an extra Tl atom in amorphous Al2O3, charge +1, mean over cells | r²SCAN+rVV10 on r²SCAN geometries (remark: not checked against measurements; a learned potential made the glass; a lower path may be missing; the glass settles at the lowest site, which raises the barrier) | effective migration barrier over 10 Å, measured from the lowest site 4.84 eV
one Sn atom incorporated in the a-SiC:H network with 42% H, charge state q = 0, arithmetic mean over cells | PBEsol on r²SCAN geometries (remark: not checked against measurements; the glass is a bond-switching model; a lower path may be missing) | effective migration barrier over 10 Å, measured from the lowest site 2.49 eV
single interstitial Co atom in a-Sc₂O₃, charge state q = +2, arithmetic mean over cells | r²SCAN+rVV10 on r²SCAN geometries (remark: not checked against measurements; a learned potential made the glass) | effective migration barrier over 10 Å, measured from the lowest site 1.84 eV
single interstitial Ag atom in a-Zr₂Al₂O₇, charge state q = +1, arithmetic mean over cells | PBEsol on r²SCAN geometries (remark: not checked against measurements; a learned potential made the glass) | effective migration barrier over 10 Å, measured from the lowest site 2.06 eV
single interstitial Ir atom in a-Zr₂Al₂O₇, charge state q = +1, arithmetic mean over cells | PBEsol on r²SCAN geometries (remark: not checked against measurements; a learned potential made the glass; a lower path may be missing) | effective migration barrier over 10 Å, measured from the lowest site 3.79 eV
an extra Ag atom in hydrogenated amorphous silicon carbonitride (SiCN:H) with 21% H, charge +1, mean over cells | r2SCAN meta-GGA (remark: not checked against measurements; the glass is a bond-switching model; the guest binds to a flaw of the glass in some cells) | effective migration barrier over 10 Å, measured from the lowest site 1.73 eV
an extra Ni atom in amorphous La2Hf2O7, charge +1, mean over cells | PBEsol on r²SCAN geometries (remark: not checked against measurements; a learned potential made the glass) | effective migration barrier over 10 Å, measured from the lowest site 1.15 eV
extra Sr atom in organosilicate glass (SiCOH) with one methyl group to three Si, charge state q = +2, arithmetic mean over cells | r²SCAN+rVV10 on r²SCAN geometries (remark: not checked against measurements; the glass is a bond-switching model) | effective migration barrier over 10 Å, measured from the lowest site 1.25 eV
single interstitial Ga atom in a-Ga₂O₃, charge state q = +3, arithmetic mean over cells | r2SCAN meta-GGA (remark: not checked against measurements; a learned potential made the glass; a lower path may be missing) | effective migration barrier over 10 Å, measured from the lowest site 3.20 eV
an extra Rh atom in amorphous MgAl2O4, charge +1, mean over cells | r2SCAN meta-GGA (remark: not checked against measurements; a learned potential made the glass; a lower path may be missing) | effective migration barrier over 10 Å, measured from the lowest site 2.23 eV
single interstitial Ni atom in a-TiSi₂O₆, charge state q = 0, arithmetic mean over cells | PBEsol on r²SCAN geometries (remark: not checked against measurements; a learned potential made the glass; an electronic state is unsure) | effective migration barrier over 10 Å, measured from the lowest site 1.50 eV
single interstitial Ir atom in a-Hf₂Si₂O₅N₂, charge state q = 0, arithmetic mean over cells | HSE06 on r²SCAN geometries (remark: not checked against measurements; a learned potential made the glass) | effective migration barrier over 10 Å, measured from the lowest site 3.17 eV
interstitial Au atom in fluorinated silicate glass (SiOF) containing 7% F, charge state q = 0, arithmetic mean over cells | r2SCAN meta-GGA (remark: not checked against measurements; the glass is a bond-switching model) | effective migration barrier over 10 Å, measured from the lowest site 0.76 eV
single interstitial Ti atom in a-Al₃O₃N, charge state q = 0, arithmetic mean over cells | r2SCAN meta-GGA (remark: not checked against measurements; a learned potential made the glass; charge or spin leaves the guest in some cells) | effective migration barrier over 10 Å, measured from the lowest site 3.12 eV
single interstitial Mo atom in a-GeSe₂, charge state q = 0, arithmetic mean over cells | PBEsol on r²SCAN geometries (remark: not checked against measurements; a learned potential made the glass; the guest binds to a flaw of the glass in some cells; a lower path may be missing) | effective migration barrier over 10 Å, measured from the lowest site 2.33 eV
one La interstitial in organosilicate glass (SiCOH) with one CH3 per Si, charge state q = +1, arithmetic mean over cells | r²SCAN+rVV10 on r²SCAN geometries (remark: not checked against measurements; the glass is a bond-switching model; a saddle is unconfirmed; a lower path may be missing; charge or spin leaves the guest in some cells) | effective migration barrier over 10 Å, measured from the lowest site 3.32 eV